Calculated properties

We ran r²SCAN on amorphous Ti₀.₃₉Zr₀.₃₂W₀.₂₉ alloy (remark: a learned potential made the glass; some cells are partly ordered) and found that its vibrational specific heat (harmonic, T = 500 K) is 0.242 J g⁻¹ K⁻¹ and its vibrational specific heat (harmonic, T = 600 K) is 0.243 J g⁻¹ K⁻¹.
We ran r²SCAN+rVV10 on a-Ge₀.₂₇Sb₀.₂₅Se₀.₂₄S₀.₂₄ (remark: a learned potential made the glass) and found that its high-frequency dielectric constant is 11.1 and its static permittivity εs is 21.0.
We ran r²SCAN with HSE06's shift on a-LaZrOxNy (La:Zr = 57:43, O:N = 60:40) (remark: a learned potential made the glass) and found that its calculated band gap energy by the Tauc method is 3.075 eV and its index of refraction at 633 nm is 2.400.
When a-Ge–S (20 at.% Ge and 80 at.% S) is calculated with r²SCAN+D3 (remark: a learned potential made the glass), the energy of formation is -0.139 eV/atom.